DFT results

r2SCAN+rVV10//rev-vdW-DF2 gives N2* on Ir(111) with C5H5 preadsorbed at 1.9 nm⁻² (1.61 nm² cell) (remark: the same calculation in rev-vdW-DF2 missed its lab check on clean surfaces; the layer has a lower arrangement that the search missed; the clean surface's cell may differ in width) a shift in adsorption energy vs. the clean surface (positive if weaker) of 0.01 eV.